DFT results

the gas-phase dissociative ionization e⁻ + BMe2(Me-amd) → BMe(Me-amd)⁺ + CH3 + 2 e⁻, Me-amd: N,N'-dimethylacetamidinato; r2SCAN-D4//ωB97X-D3(BJ) (remark: not checked against measurements); thermochemical reaction threshold ΔE(0 K): 8.34 eV
gas-phase ion-pair formation e⁻ + Cr(CO)4(SMe2) → Cr(CO)4⁻ + Me2S⁺ + e⁻; ωB97M-V//ωB97X-D3(BJ) (remark: not checked against measurements); thermochemical reaction threshold ΔE(0 K): 8.46 eV
gas-phase dissociative electron attachment e⁻ + SbMe2(NEtMe) → SbMe2⁻ + NEtMe; r2SCAN-D4//ωB97X-D3(BJ) (remark: not checked against measurements); thermochemical reaction threshold ΔE(0 K): 1.19 eV
the gas-phase dissociative electron attachment e⁻ + NiF(iPr-amd) → Ni(iPr-amd)⁻ (rearranged) + F, iPr-amd: N,N'-diisopropylacetamidinato; PBE0-D3(BJ)//ωB97X-D3(BJ) (remark: not checked against measurements; lacks the spin-orbit correction); thermochemical reaction threshold ΔE(0 K): 4.54 eV
ion-pair production in the gas phase (e + Mn(CF₃)(CO)₄ → CO⁺ + Mn(CF₃)(CO)₃⁻ + e); ωB97M-V//ωB97X-D3(BJ) (remark: not checked against measurements; the double hybrid and the other functionals disagree); thermochemical reaction threshold ΔE(0 K): 13.55 eV
the gas-phase dissociative ionization e⁻ + Pd(OH)(dmap) → Pd(OH) + dmap⁺ (rearranged) + 2 e⁻, dmap: 1-dimethylamino-2-propoxo; ωB97M-V//ωB97X-D3(BJ) (remark: not checked against measurements); thermochemical reaction threshold ΔE(0 K): 7.27 eV
gas-phase ion-pair formation e⁻ + Se(NH2)(OtBu) → Se(NH2)⁻ + OtBu⁺ (rearranged) + e⁻; B2GP-PLYP-D3(BJ)//ωB97X-D3(BJ) (remark: not checked against measurements); thermochemical reaction threshold ΔE(0 K): 6.82 eV
gas-phase ion-pair formation e⁻ + SbH(iPr)2 → SbH(iPr)⁻ + iPr⁺ + e⁻; B2GP-PLYP-D3(BJ)//ωB97X-D3(BJ) (remark: not checked against measurements); thermochemical reaction threshold ΔE(0 K): 8.36 eV